Computed values

CCHCHCO adsorbed on the Ir(100) surface by rev-vdW-DF2 (remark: this method missed its lab check) => formation energy (against CH4(g), H2O(g) and H2(g)) 3.80 eV
AlH(N(CH₃)₃) on the Al/Ru-terminated RuAl(110) surface by rev-vdW-DF2 (remark: this method missed its lab check) => formation energy (against Al(s), CH4(g), NH3(g) and H2(g)) -0.18 eV